First-principles data

Q: What does r2SCAN meta-GGA give for monoclinic Al8LaZr (C2/m)?
A: The formation energy from the elements is -0.22 eV per atom.

Q: What does PBE+D3(BJ) give for rhombohedral InSbSe2Te (R3m)?
A: The formation energy from the elements is -0.29 eV per atom.

Q: What does PET-OMat-S (machine-learned potential) give for hexagonal Al7Cu (P-6m2)?
A: The formation energy from the elements is 0.00 eV per atom.

Task: estimate the DFT (PBE) result for NbRuC (P-62m).
Answer: formation energy from the elements 0.00 eV per atom

Q: What does DFT (PBEsol) give for orthorhombic AuPd5Sn2 (Amm2)?
A: The formation energy from the elements is -0.45 eV per atom.

Task: estimate the revPBE+D3(BJ) result for rhombohedral As5GaIn6Sb2 (R3m).
Answer: formation energy from the elements -0.08 eV per atom

Q: What does DFT (PBEsol) give for orthorhombic ordered Ta1.5Nb1.5In (Pmm2)?
A: The formation energy from the elements is 0.05 eV per atom.

Task: estimate the DFT (PBEsol) result for monoclinic AgLiNiTe2 (C2/m).
Answer: formation energy from the elements -0.02 eV per atom

Q: What does DFT-LDA give for tetragonal Al2Ir (I4/mmm)?
A: The formation energy from the elements is -0.69 eV per atom.

Task: estimate the DFT-LDA result for trigonal C3Ge2Si3Sn2 (P3m1) (remark: doubtful: it includes the strain energy of another functional's geometry).
Answer: formation energy from the elements 0.36 eV per atom

Q: What does DFT (PBEsol) give for monoclinic ordered GaP0.5As0.5 (Cm)?
A: The formation energy from the elements is -0.35 eV per atom.

Task: estimate the PBE+D3 result for hexagonal zinc germanium nitride (ZnGeN2) (P-6m2) (remark: doubtful: it includes the strain energy of another functional's geometry).
Answer: formation energy from the elements 0.68 eV per atom

Task: estimate the rev-vdW-DF2 result for orthorhombic C4GePb3 (Pmm2).
Answer: formation energy from the elements 0.96 eV per atom

Q: What does r2SCAN meta-GGA give for rhombohedral yttrium oxide (Y2O3) (R-3c)?
A: The formation energy from the elements is -3.89 eV per atom.
Experimentally, Y2O3 (C) has a formation enthalpy of -1905.3 kJ/mol (298 K).

Task: estimate the DFT (PBE) result for tetragonal GeMn2O6Pb (P4mm) (remark: doubtful: it includes the strain energy of another functional's geometry).
Answer: formation energy from the elements -1.36 eV per atom

Q: What does DFT (PBE) give for rhombohedral MnNi6O8 (R-3m) (remark: doubtful)?
A: The formation energy from the elements is -0.75 eV per atom.

Q: What does DFT (PBEsol) give for rhombohedral ordered Sn0.5Si0.5O2 (R-3m) (remark: doubtful: it includes the strain energy of another functional's geometry)?
A: The formation energy from the elements is -1.79 eV per atom.

Q: What does DFT (PBE) give for trigonal Mo2Rh3 (P-3m1) (remark: doubtful: it includes the strain energy of another functional's geometry)?
A: The formation energy from the elements is 0.10 eV per atom.

Task: estimate the DFT (PBE) result for stannite copper manganese tin sulfide (I-42m).
Answer: formation energy from the elements -0.41 eV per atom

Task: estimate the DFT (PBEsol) result for hexagonal BCRu (P6_3mc) (remark: doubtful: it includes the strain energy of another functional's geometry).
Answer: formation energy from the elements 0.25 eV per atom

Q: What does DFT (PBE) give for NbMoCo6 (P-6m2)?
A: The formation energy from the elements is -0.13 eV per atom.

Q: What does DFT (PBEsol) give for LaScIn2O6 (P-3m1)?
A: The formation energy from the elements is -2.51 eV per atom.

Task: estimate the r2SCAN meta-GGA result for hexagonal NiPdSi (P-62m).
Answer: formation energy from the elements -0.61 eV per atom

Task: estimate the MACE-MPA-0 (machine-learned potential) result for orthorhombic ordered Al0.25Ga0.75N (Pmm2) (remark: doubtful: it includes the strain energy of another functional's geometry).
Answer: formation energy from the elements -0.37 eV per atom

Q: What does DFT (PBEsol) give for IrAl3 (C2/m)?
A: The formation energy from the elements is -0.47 eV per atom.

Task: estimate the DFT (PBEsol) result for orthorhombic AgNiPdSn (Amm2).
Answer: formation energy from the elements -0.22 eV per atom

Q: What does DFT (PBE) give for cubic magnesium antimonide (Mg3Sb2) (Pn-3m) (remark: doubtful: it includes the strain energy of another functional's geometry)?
A: The formation energy from the elements is -0.17 eV per atom.
In experiments on Mg3Sb2 (hexagonal, P-3m1), the formation enthalpy is -300 kJ/mol (298 K).

Task: estimate the PET-OMat-S (machine-learned potential) result for monoclinic AlN3Ti2 (C2/m).
Answer: formation energy from the elements -1.52 eV per atom

Q: What does r2SCAN meta-GGA give for spinel Co2FeS4 (remark: doubtful: it includes the strain energy of another functional's geometry)?
A: The formation energy from the elements is -0.41 eV per atom.

Q: What does PET-MAD-S 1.6+D3(BJ) (machine-learned potential) give for KYS2 (R-3m)?
A: The formation energy from the elements is -2.31 eV per atom.

Task: estimate the DFT (PBEsol) result for tetragonal MgO4PdSr2 (P4/mmm).
Answer: formation energy from the elements -1.78 eV per atom

Q: What does DFT (PBE) give for tetragonal O6Pb2SnTi (P4/mmm)?
A: The formation energy from the elements is -1.85 eV per atom.